HSE06 gives Bi2TaNbO8 (P2) a median energy of the optical transitions of 7.495 eV.
evGW@r2SCAN gives ordered GeSe0.25Te0.75 (Pm) (remark: doubtful) a median energy of the optical transitions of 1.286 eV.
HLE17 predicts that BaAlSiH (P3m1) has a median energy of the optical transitions of 3.263 eV.
mBJ gives Tl2CdTiO4 (I-4) a median energy of the optical transitions of 6.757 eV.
r2SCAN gives Sc2TaNbO8 (P2) a median energy of the optical transitions of 7.648 eV and an energy of mixing from ScTaO4 and ScNbO4 in the Pnc2 structure of 0.973 meV/atom.
HSE06 gives Mg3BN3 (P4/mmm) a median energy of the optical transitions of 8.684 eV.
r2SCAN gives ScGa3Al2N6 (P2) a median energy of the optical transitions of 7.481 eV.
EV93 predicts that RbMgBO3 (P2_13) has a median energy of the optical transitions of 13.15 eV.
HSE06 gives PbCdSnSe3 (C2) a median energy of the optical transitions of 3.214 eV.
SCAN predicts that BeHg3S4 (P-43m) has a median energy of the optical transitions of 4.581 eV.
rSCAN gives ZrW2O8 (C2/m) a median energy of the optical transitions of 7.088 eV.
rMGGAC predicts that BeHg2PbS4 (P-42m) has a median energy of the optical transitions of 5.276 eV.
CAM-B3LYP predicts that Hg2Zn8S2Te5Se3 (C2) has a median energy of the optical transitions of 8.690 eV.
r2SCAN predicts that In4Hf3O12 (P1) has a median energy of the optical transitions of 9.050 eV.
HSE06 gives MgGaAlS3Se (Cm) a median energy of the optical transitions of 7.499 eV.
rev-vdW-DF2 predicts that Si2Sb2Te3S3 (P1) has a median energy of the optical transitions of 2.742 eV, an energy of mixing from SiSbTe3 and SiSbS3 in the R-3 structure of 19.84 meV/atom and a hole mass (harmonic mean over directions) of 0.648 m_e.
r2SCAN predicts that Ba3SiS4O (R3m) has a median energy of the optical transitions of 6.927 eV and an energy of mixing from Ba3SiO5 and Ba3SiS5 in the P-43m structure of -28.88 meV/atom.
M05-2X predicts that InGaAl8As4Sb6 (Pm) has a median energy of the optical transitions of 6.509 eV.
mBJ gives Mg2NF (Fd-3m) a median energy of the optical transitions of 10.31 eV.
LC-ωPBE predicts that Cs2CuAuCl6 (I4/mmm) has a median energy of the optical transitions of 10.21 eV.
DD-r2SCANH predicts that In2AlGaO6 (Cm) has a median energy of the optical transitions of 12.49 eV.
PBEsol predicts that GaAlInN3 (Cc) has a median energy of the optical transitions of 6.581 eV and an energy of mixing from GaAl2N3 and GaIn2N3 in the Cc structure of 13.98 meV/atom.
HSE06 predicts that ZrTiSi2O8 (I-4m2) has a median energy of the optical transitions of 10.15 eV.
TASK predicts that Ba2Sr2SnS5 (Cm) has a median energy of the optical transitions of 6.596 eV.